We ran PBEsol on LaH2F in P63mc and found that its energy of mixing from LaF3 and LaH3 in the P63/mmc structure is 31.50 meV/atom.